DFT results

[HSE06 hybrid DFT] 4H-SiC in P63mc, O on C's site next to a vacancy of Si, 4H polytype, charge 0, spin 1, on the hexagonal site of C and the quasi-cubic site of Si, about Cs symmetry (remark: such values missed their lab check; not corrected for spin contamination): zero-field splitting D (spin-spin part only) = 1822 MHz, size of the zero-field splitting E (spin-spin part only) = 296 MHz